Simulation summary

Compound, System, Method, Remark, d_min(O_ads-Ta_surf) [Å], Maximum change in C–O bond length upon adsorption [Å], Maximum change in O–H bond length upon adsorption [Å], Largest change in carbon-carbon bond length on adsorption [Å]
"iPrOH adsorbed on bare cubic TaN(100), distorted", "adsorbed without dissociation, 0.65/nm²", r2SCAN+rVV10, "the thin slab distorts; the surface is metastable, as it has a lower form", 2.22, 0.029, 0.015, -0.010